Calculated properties

## RbNa2Bi (#59), (100) surface plane, 10.9 Å film
PET-OMat-S (machine-learned potential) results
surface energy: 0.26 J/m²

## TiVN (#156), (11-20) surface plane, 8.7 Å film
DFT (r2SCAN) results
remark: doubtful
surface energy: 2.88 J/m²

## IrPd2Sn4 (R-3m), (11-20) surface, 10.5 Å film
hybrid DFT (HSE06) results
remark: doubtful: it includes the strain energy of another functional's geometry
surface energy: 1.06 J/m²

## ZrNi2Cu (#139), (100) surface plane, 3.8 Å film
EAM (force field) results
surface energy: 2.21 J/m²

## Ga2Si2O7 (#12), (110) surface plane, 14.5 Å film
DFT (PBEsol) results
surface energy: 0.74 J/m²

## PbHg4Se5 (#44), (100) surface plane, 4.4 Å film
DFT-LDA results
remark: doubtful: it includes the strain energy of another functional's geometry
surface energy: 0.35 J/m²

## TaTcIrAl (#216), (110) surface plane, 6.5 Å film
HSE12s results
remark: doubtful: it includes the strain energy of another functional's geometry
surface energy: 3.22 J/m²

## Ca5Pd2 (#15), (001) surface plane, 7.6 Å film
DFT (PBEsol) results
surface energy: 0.77 J/m²

## Nb3Ga2C (P4132), (001) surface, 7.0 Å film
r2SCAN+D3(BJ) results
surface energy: 2.97 J/m²

## CoCu2Al (#12), (010) surface plane, 6.7 Å film
DFT (r2SCAN) results
surface energy: 2.00 J/m²

## ordered Mg0.5Cd0.5S0.75Te0.25 (#156), (11-20) surface plane, 10.5 Å film
r2SCAN+D3(BJ) results
surface energy: 0.48 J/m²

## AuSnSb (#198), (001) surface plane, 6.6 Å film
r2SCAN+SOC results
remark: doubtful: it includes the strain energy of another functional's geometry
surface energy: 0.51 J/m²

## Pb3CdS4 (#44), (100) surface plane, 10.1 Å film
SG4 results
remark: doubtful: it includes the strain energy of another functional's geometry
surface energy: 0.47 J/m²

## Sc5SnTe5 (#12), (100) surface plane, 12.2 Å film
BEEF-vdW results
remark: doubtful: it includes the strain energy of another functional's geometry
surface energy: 0.93 J/m²

## Ba2ZnAl2 (Immm), (010) surface, 6.8 Å film
DFT (PBEsol) results
surface energy: 0.68 J/m²

## VCo5 (#65), (100) surface plane, 8.7 Å film
MEAM (force field) results
surface energy: 2.34 J/m²